Simulation summary

gas-phase cleavage of InCl(NH₂)⁺ into InCl and NH₂ with charge retention on NH₂ by ωB97M-V//ωB97X-D3(BJ) (remark: not checked against measurements) -> ΔE of dissociation at 0 K 4.64 eV
the gas-phase dissociation BH2⁺ → BH + H⁺ by ωB97M-V//ωB97X-D3(BJ) (remark: not checked against measurements) -> ΔE of dissociation at 0 K 8.75 eV
gas-phase reaction HfCl₂I⁻ → HfCl₂⁻ + I by ωB97M-V//ωB97X-D3(BJ) (remark: not checked against measurements; includes a large, rough spin-orbit shift) -> ΔE of dissociation at 0 K 3.55 eV
the gas-phase dissociation OsOCl2⁻ → OsCl2 + O⁻ by ωB97M-V//ωB97X-D3(BJ) (remark: not checked against measurements; unsure, as CCSD(T) disagrees) -> ΔE of dissociation at 0 K 6.34 eV
gas-phase dissociation Ti(vinyl)Cl3⁻ → TiCl3 + C2H3⁻ by ωB97M-V//ωB97X-D3(BJ) (remark: not checked against measurements; unsure, as CCSD(T) disagrees) -> ΔE of dissociation at 0 K 4.30 eV
the gas-phase dissociation OsO2Cl⁺ → OsOCl + O⁺ by ωB97M-V//ωB97X-D3(BJ) (remark: not checked against measurements; includes a large, rough spin-orbit shift) -> ΔE of dissociation at 0 K 9.53 eV
gas-phase dissociation ZnMe(SiH3)⁺ → Zn(SiH3) + CH3⁺ by ωB97M-V//ωB97X-D3(BJ) (remark: not checked against measurements) -> ΔE of dissociation at 0 K 4.13 eV
gas-phase dissociation SiH(NEt2)⁻ → Si(NEt2)⁻ + H by ωB97M-V//ωB97X-D3(BJ) (remark: not checked against measurements; a ground state's spin is unsure; more diffuse functions might bind the anion more) -> ΔE of dissociation at 0 K 3.20 eV
gas-phase dissociation SiCl2(OtBu)⁻ → SiCl2 + OtBu⁻ by ωB97M-V//ωB97X-D3(BJ) (remark: not checked against measurements) -> ΔE of dissociation at 0 K 3.74 eV
gas-phase dissociation GeMe(OMe)⁻ → Ge(OMe)⁻ + CH3 by ωB97M-V//ωB97X-D3(BJ) (remark: not checked against measurements) -> ΔE of dissociation at 0 K 2.51 eV
gas-phase dissociation ZrMe4⁻ → ZrMe3⁻ + CH3 by ωB97M-V//ωB97X-D3(BJ) (remark: not checked against measurements) -> ΔE of dissociation at 0 K 2.85 eV
the gas-phase dissociation CdCl⁻ → Cd + Cl⁻ by ωB97M-V//ωB97X-D3(BJ) (remark: not checked against measurements) -> ΔE of dissociation at 0 K 0.72 eV
gas-phase dissociation AlMe2(AsH3)⁺ → AlMe2 + AsH3⁺ by ωB97M-V//ωB97X-D3(BJ) (remark: not checked against measurements) -> ΔE of dissociation at 0 K 4.81 eV
the gas-phase dissociation B(OiPr)⁺ → B⁺ + OiPr by ωB97M-V//ωB97X-D3(BJ) (remark: not checked against measurements) -> ΔE of dissociation at 0 K 6.01 eV
dissociation of MoF(OH)⁺ into MoF⁺ and OH in the gas phase by ωB97M-V//ωB97X-D3(BJ) (remark: not checked against measurements) -> ΔE of dissociation at 0 K 4.17 eV
gas-phase reaction As(O)H⁻ → AsH⁻ + O by ωB97M-V//ωB97X-D3(BJ) (remark: not checked against measurements) -> ΔE of dissociation at 0 K 4.82 eV
fragmentation of gaseous POBr₂⁺ to PBr₂⁺ and a neutral O atom by ωB97M-V//ωB97X-D3(BJ) (remark: not checked against measurements) -> ΔE of dissociation at 0 K 4.57 eV
the gas-phase dissociation SiHBr3⁻ → SiHBr2 + Br⁻ by ωB97M-V//ωB97X-D3(BJ) (remark: not checked against measurements) -> ΔE of dissociation at 0 K 1.54 eV
the gas-phase dissociation SiEtF2⁻ → SiEtF + F⁻ by ωB97M-V//ωB97X-D3(BJ) (remark: not checked against measurements) -> ΔE of dissociation at 0 K 3.43 eV
gas-phase dissociation Mo(O)Et⁻ → MoO + C2H5⁻ by ωB97M-V//ωB97X-D3(BJ) (remark: not checked against measurements; a ground state's spin is unsure) -> ΔE of dissociation at 0 K 3.97 eV
breakup of the free negative ion SbClBr₂⁻ into SbBr₂ and Cl⁻ fragments by ωB97M-V//ωB97X-D3(BJ) (remark: not checked against measurements) -> ΔE of dissociation at 0 K 1.71 eV
the gas-phase dissociation FeF3⁺ → FeF2 + F⁺ by ωB97M-V//ωB97X-D3(BJ) (remark: not checked against measurements) -> ΔE of dissociation at 0 K 8.03 eV
gas-phase elimination of the NSi₂H₆⁻ anion from GeCl₃(NSi₂H₆)⁻ to leave GeCl₃ by ωB97M-V//ωB97X-D3(BJ) (remark: not checked against measurements) -> ΔE of dissociation at 0 K 2.55 eV
gas-phase reaction WH₆⁻ → WH₅⁻ + H by ωB97M-V//ωB97X-D3(BJ) (remark: not checked against measurements) -> ΔE of dissociation at 0 K 2.78 eV